| compound | system | functional | aluminum–chlorine distance for the bond that the reaction forms [Å] | Al-Cl Mayer bond order (bond formed by the reaction) |
|---|---|---|---|---|
| post-reaction complex of the ligand exchange IrCl₃ + AlI₃ → IrCl₂I + AlClI₂ in the gas phase | total spin 1 | ωB97X-D3(BJ) | 2.07 | 1.25 |